formula & space group & system & method & remark & isotropic hyperfine parameter a for ²⁷Al [MHz] & ²⁷Al anisotropic hyperfine constant b (A∥ = a + 2b) [MHz] \\
\hline
alpha-Al2O3 & R-3c & C on Al's site next to Si on Al's site, charge -1, spin 1/2, about C1 symmetry, nucleus: Al with 6 O at 1.81 to 2.07 Å, 2.82 Å from the atom with the most spin & DD-PBE0 on HSE06 geometries & the isotropic part lacks core polarization & 18.2 & 1.63 \\